DFT results

trigonal BaSrPuO$_{6}$ in P312, trigonal was studied in DFT (r2SCAN), where its 5p-projected electron count per Ba site in the occupied bands equals 5.9, its VBM-referenced center of mass of the occupied Ba 5p partial DOS equals -10.53 eV, its 6d-projected electron count per Pu site in the occupied bands equals 1.7, its VBM-referenced center of mass of the occupied Pu 6d partial DOS equals -3.10 eV, its 5f-projected electron count per Pu site in the occupied bands equals 4.7 and its VBM-referenced center of mass of the occupied Pu 5f partial DOS equals -2.16 eV.